First-principles data

| crystal | symmetry | theory | result |
|---|---|---|---|
| C₈H₂₀ClLiO₈ | C2/c, #15 | r2SCAN+rVV10 | absolute value of eQV_zz/h at the chlorine nucleus 1.02 MHz; highest Cl NQR frequency 0.532 MHz |
| CuMg₃Sn₂S₈ | Imm2, #44 | DFT (r2SCAN) | resistivity–mean free path product along the worst axis 69.2 ×10⁻¹⁶ Ω m²; spin polarization P of the electric current -96 % |
| Ni₃Ir | P6₃/mmc, #194 | DFT (r2SCAN) | heat of formation 0.04 eV per atom |
| RaRe₂O₆ | Cmmm, #65 | hybrid DFT (HSE06) | calculated fundamental gap including spin–orbit effects 0.00 eV |